First-principles data

crystal & case & method & remark & result \\
\hline
BaTiO$_{3}$ perovskite & (001) thin film commensurately strained to SrRuO$_{3}$, film space group P4mm & HSE06 on r²SCAN+rVV10 geometries & not checked against measurements & calculated VBM–CBM gap 3.39 eV \\
Hf$_{0.5}$Zr$_{0.5}$O$_{2}$ (polar orthorhombic, No. 29) doped with Ga and Ta on 3.12% and 3.12% of the cation sites respectively & unstressed, one Hf$_{15}$Zr$_{15}$GaTaO$_{64}$ SQS, +P to −P along the lowest unconstrained path located, 32 f.u. switched & HSE06 on r²SCAN+rVV10 geometries & - & calculated VBM–CBM gap (at the transition state) 5.63 eV \\
gallium-doped Hf$_{0.5}$Zr$_{0.5}$O$_{2}$, antipolar orthorhombic phase (Pbca), 6.25% of cation sites doped, 1.56% of oxygen sites vacant as compensation & ε$_{xx}$ = ε$_{yy}$ = -2% referred to the polar phase's (001) plane, this phase's own lowest-energy orientation, one SQS realization, Hf$_{15}$Zr$_{15}$Ga$_{2}$O$_{63}$ & LDA & not checked against measurements & calculated VBM–CBM gap (counting any defect levels) 3.58 eV \\
monoclinic (P21/c) Hf0.5Zr0.5O2 with Ti on 9.38% of the cation sites & stress-free, one quasi-random Zr15Hf14Ti3O64 cell & HSE06 & not checked against measurements & calculated VBM–CBM gap (counting any defect levels) 4.73 eV \\